{"formula": "wurtzite GaN", "sg": "P63mc", "case": "Cd on Ga's site next to Cd on Ga's site, charge -1, spin 1/2, about Cs symmetry, nucleus: Ga with 4 N at 1.92 to 1.96 Å, 5.04 Å from the atom with the most spin, mean of 2 alike", "xc": "DD-PBE0 on HSE06 geometries", "remark": "the isotropic part lacks core polarization", "A_iso(⁶⁹Ga) [MHz]": -10.7, "anisotropic part (A∥ − a_iso)/2 of the ⁶⁹Ga hyperfine interaction [MHz]": 1.14}
{"formula": "β-Ga2O3", "sg": "C2/m, #12", "case": "iron–carbon complex (Fe_Ga–C_O), charge +1, spin 2, on the Ga site with 6 O at a mean 2.00 Å and the O site with 3 Ga at a mean 1.87 Å, about Cs symmetry, nucleus: Ga with 3 O at 1.83 to 1.90 Å and 1 C at 1.99 Å, 3.32 Å from the atom with the most spin, mean of 2 alike", "xc": "HSE", "remark": "may be spin-contaminated; the isotropic part lacks core polarization", "A_iso(⁶⁹Ga) [MHz]": 11.6, "anisotropic part (A∥ − a_iso)/2 of the ⁶⁹Ga hyperfine interaction [MHz]": -1.82}
{"formula": "GaAs", "case": "tellurium–gallium complex (Te_As–Ga_As), charge 0, spin 1/2, about Cs symmetry, nucleus: Ga with 1 Ga at 2.39 Å, 2 As at 2.44 Å and 1 Te at 2.77 Å, 2.39 Å from the atom with the most spin", "xc": "DD-PBE0 on HSE06 geometries", "remark": "the isotropic part lacks core polarization", "A_iso(⁶⁹Ga) [MHz]": 200, "anisotropic part (A∥ − a_iso)/2 of the ⁶⁹Ga hyperfine interaction [MHz]": 11.4}